Calculated properties

1. ScCoPt2 (P4/mmm): r²SCAN mean Bader charge (Sc) 1.66 e, mean Bader charge (Co) 0.27 e, mean Bader charge (Pt) -0.97 e